DFT results

| Crystal | Space group | System | Theory | Result |
|---|---|---|---|---|
| NaCl-type hafnium(IV) carbide | - | Zn replacing Hf (ZnHf), 1 in 16 | PBEsol | density of states within about 0.4 eV of the Fermi level 0.233 states/eV per atom |
| cubic Co₆NbTi | Fm-3m | neutral Co vacancy defect (VCo), 32-atom cell | r2SCAN | mean outward shift of the defect site's first shell of neighbours -0.025 Å; largest shift of a host atom 0.111 Å |
| SrCa2Al | - | (110) film, about 8 Å thick (on the ordered crystal's own axes) | PBEsol | lattice constant a 5.450 Å; lattice constant b 9.415 Å; mean distance to the nearest neighbour 3.358 Å; height between the outermost atoms 5.754 Å |
| tetragonal NiZrSi(001) surface | P4/nmm | 19.0 Å film | PBEsol | density of states within about 0.2 eV of the Fermi level 0.568 states/eV per atom |